- Al2O3/In0.5Ga0.5As(110) interface with a nearby indium vacancy, distance 7.0 Å into In0.5Ga0.5As from interface 2, (110) lower face of In0.5Ga0.5As meeting Al2O3, site coordinated by 4 As: HSE06 hybrid DFT (remark: one site in one model; the defect moves or rebonds away from this site; this method missed its lab check) transition level above valence band of In0.5Ga0.5As (+3/+1) 0.05 eV, transition level below conduction band of In0.5Ga0.5As (+3/+1) 0.47 eV, transition level above valence band of amorphous Al2O3 (+3/+1) 3.40 eV, transition level below conduction band of amorphous Al2O3 (+3/+1) 2.04 eV, transition level above valence band of In0.5Ga0.5As (+1/-2) 0.47 eV, transition level below conduction band of In0.5Ga0.5As (+1/-2) 0.05 eV